When hexagonal trinickel nitride is calculated with DFT-PBEsol, the electronic density of states near the Fermi level (within about 0.4 eV) is 0.701 states/eV per atom.
We ran TPSS on a substitutional Mg dopant (12-fold site) in cubic W (wolfram) (#223) (1 in 32) and found that its electronic density of states near the Fermi level (within about 0.4 eV) is 0.486 states/eV per atom.
We ran DFT-HSE06 on trigonal TiZr₂Hf₃N₆ (#164) and found that its electronic density of states near the Fermi level (within about 0.4 eV) is 0.270 states/eV per atom.
When Ta substituting for Sb in Cu3SbSe4 (I-42m) (1 in 4) is calculated with DFT-r2SCAN, the electronic density of states near the Fermi level (within about 0.4 eV) is 0.317 states/eV per atom.
We ran DFT-r2SCAN on hexagonal Ta₂Zr (#194) and found that its electronic density of states near the Fermi level (within about 0.4 eV) is 1.443 states/eV per atom.
We ran DFT-r2SCAN on cubic Pt₇Sb (#225) and found that its electronic density of states near the Fermi level (within about 0.4 eV) is 0.959 states/eV per atom.
When monoclinic Ga₇Fe₅Sc (#8) is calculated with DFT-r2SCAN, the electronic density of states near the Fermi level (within about 0.4 eV) is 0.428 states/eV per atom, the spin polarisation near the Fermi level is -17.20 % and the maximum site-projected spin moment is 2.705 μ_B.
When a Co atom occupying a Ni lattice site in cubic AlAgNiTa (#216) (1 in 8) is calculated with DFT-PBEsol, the electronic density of states near the Fermi level (within about 0.4 eV) is 0.516 states/eV per atom.
We ran DFT-PBEsol on Fe3Pd4Ni2 (C2/m) and found that its electronic density of states near the Fermi level (within about 0.4 eV) is 0.904 states/eV per atom, its spin polarisation near the Fermi level is -55.57 % and its maximum site-projected spin moment is 3.052 μ_B.
We ran DFT-r2SCAN on a neutral vacancy on the vanadium sublattice in tetragonal Ga₄V₂Ca (#139) (28-atom cell) (remark: doubtful: the cells may be in different spin or electronic states, so their differences needn't come from the stated change) and found that its electronic density of states near the Fermi level (within about 0.4 eV) is 0.331 states/eV per atom, its spin polarisation near the Fermi level is -3.28 %, its M_tot per cell is 3.793 μ_B and its maximum site-projected spin moment is 2.288 μ_B.
When a Se atom occupying an O lattice site (next to 2 Cu) in orthorhombic Sr₂CuO₃ (distrontium copper trioxide) (#71) (1 in 15) is calculated with BLYP, the electronic density of states near the Fermi level (within about 0.4 eV) is 0.136 states/eV per atom.
We ran OFR2 on a neutral vacancy on the Sb sublattice (5-fold site) in tetragonal Pd₄CaSr₂Sb₃ (#115) (30-atom cell) and found that its electronic density of states near the Fermi level (within about 0.4 eV) is 0.470 states/eV per atom.
When RhIrPt2 (F222) is calculated with DFT (LDA), the electronic density of states near the Fermi level (within about 0.4 eV) is 1.400 states/eV per atom.
When a neutral Sb-on-Sr antisite defect in cubic Sr₄Sb₃ (#220) (28-atom cell) is calculated with DFT-PBEsol, the electronic density of states near the Fermi level (within about 0.4 eV) is 0.589 states/eV per atom.
We ran DFT-r2SCAN on neutral O at an interstitial site in monoclinic Ga₇Zn₅La (#5) (26-atom cell) and found that its electronic density of states near the Fermi level (within about 0.4 eV) is 0.338 states/eV per atom.
We ran DFT-r2SCAN on Co substituting for Ti in TiF3 (Pm-3m) (1 in 8) (remark: doubtful: the run may have ended in a false, metastable or unconverged electronic or spin state) and found that its electronic density of states near the Fermi level (within about 0.4 eV) is 0.477 states/eV per atom, its spin polarisation near the Fermi level is 45.61 %, its M_tot per cell is 8.381 μ_B and its maximum site-projected spin moment is 2.535 μ_B.
When Au substituting for Mg (site 2 of 3) in Mg6LaCu2 (P4/mmm) (1 in 24) is calculated with HSE12s, the electronic density of states near the Fermi level (within about 0.4 eV) is 0.468 states/eV per atom.
We ran v2-sregTM on a Cl atom occupying an O lattice site in tetragonal BiY₂O₂ (#139) (1 in 10) and found that its electronic density of states near the Fermi level (within about 0.4 eV) is 0.119 states/eV per atom.
When a neutral La interstitial in Ba4La3YTe8 (R-3m) (32-atom cell) is calculated with vdW-DF3-opt1, the electronic density of states near the Fermi level (within about 0.4 eV) is 0.556 states/eV per atom.
When a Sb atom occupying a Sn lattice site in tetragonal Sn₂GaPtBa (#107) (10% Sb) is calculated with DFT-r2SCAN, the electronic density of states near the Fermi level (within about 0.4 eV) is 0.317 states/eV per atom.
When trigonal Ni₈Co₂MnFe (#162) is calculated with PBEsol+SOC, the electronic density of states near the Fermi level (within about 0.4 eV) is 1.242 states/eV per atom, the maximum site-projected spin moment is 2.922 μ_B and the max. abs. orbital moment on a single atom is 0.078 μ_B.
We ran r2SCAN+D3(BJ) on WMoSTe3 (Pm) and found that its electronic density of states near the Fermi level (within about 0.4 eV) is 0.281 states/eV per atom.
When orthorhombic Rh₂IrW (#38) is calculated with SCAN+rVV10, the electronic density of states near the Fermi level (within about 0.4 eV) is 0.623 states/eV per atom.
When a neutral vacancy on the La sublattice in rhombohedral Ga₄NiRh₂La (#166) (32-atom cell) is calculated with HSE12, the electronic density of states near the Fermi level (within about 0.4 eV) is 0.312 states/eV per atom.